Calculated properties

Crystal; Space group; Theory; Shear modulus (Hill average) [GPa]; Young's modulus (Hill average) [GPa]; Elastic constant C11 [GPa]; Elastic constant C12 [GPa]; Elastic constant C13 [GPa]; Elastic constant C33 [GPa]
In4AlN4As; R3m; MACE-MPA-0 (machine-learned potential); 26.56; 72.96; 126.4; 59.06; 86.55; 179.9